Simulation summary

formula & symmetry & system & theory & heat of formation [eV per atom] & lab value \\
\hline
Co2H10Ti3 & I4/mmm & - & r²SCAN & -0.2 & - \\
GaNi9 & Amm2 & - & GGA-PBE & -0.1 & - \\
LiS2Y & R-3m & - & r²SCAN & -2.1 & - \\
Sr2InTaO6 & P21/c & - & r²SCAN & -3.0 & - \\
CuKTe2Zn & I-4m2 & - & r²SCAN & -0.6 & - \\
ILuO6Rb2 & Fm-3m & - & r²SCAN & -1.8 & - \\
BeLi2S4Si & I-4 & - & r²SCAN & -1.2 & - \\
BaSrTiTcO6 & F-43m & - & r2SCANh & -3.0 & - \\
K2P2Ti & Ibam & - & HSEsol & -0.7 & - \\
Cs2MgSn4 & F-43m & - & r²SCAN & -0.2 & - \\
TlOsF6 & R-3 & - & r²SCAN & -2.1 & - \\
NaO3Os & Pnna & - & r²SCAN & -1.4 & - \\
brucite-type H2MnO2 & - & - & r2SCAN+U+rVV10 & -1.5 & formation enthalpy = -166.2 kcal/mol (298 K) \\
CdCr2O7 & R-3c & no spin & r2SCAN+U & -1.6 & - \\
MgNaP & P63/mmc & - & HSE & -0.6 & - \\
BaBr3Cs & Pnma & no spin & GGA-PBE & -2.1 & - \\
Be8Hf6Ir8Si7 & Fm-3m & - & r²SCAN & -0.8 & - \\
CsO3RbTe & P63 & - & GGA-PBE & -1.5 & - \\
F6KP & R-3 & - & r2SCAN+rVV10 & -3.1 & F6KP (phase not stated): formation enthalpy = -2350.6 kJ/mol \\
Cu2GeK2S4 & I222 & - & HSE & -0.8 & - \\
AlPt2Sc & Pnma & - & r²SCAN & -1.2 & - \\
NiPZr & P63/mmc & - & r²SCAN & -1.3 & - \\
L21 Cu2ErIn & - & - & GGA-PBE & -0.3 & - \\
LaMn2NaSi2 & P4mm & - & r²SCAN & -0.4 & - \\
Br3CaK & Cmcm & - & r2SCAN+rVV10 & -2.2 & - \\
Mn2FeCoSb4 & P2/m & - & GGA-PBE & 0.0 & - \\
RhSiSr & P213 & - & r²SCAN & -0.8 & - \\
NaFeIO6 & P312 & - & r²SCAN & -1.0 & - \\
P2Si & Pmc21 & - & r2SCAN+rVV10 & -0.1 & - \\
Fe3Cl8 & P-3m1 & - & r2SCAN+rVV10 & -1.1 & - \\
LaO6Ra2Ta & C2/m & - & HSE & -3.1 & - \\
B2MnRh5Sc2 & P4/mbm & - & GGA-PBE & -0.7 & - \\